## epitaxial two-monolayer Ta film constrained to the in-plane lattice of its Mo(110) substrate
r2SCAN+rVV10 results
remark: the added element's arrangement is assumed
d-band centre of top-layer Ta relative to the Fermi level: 1.24 eV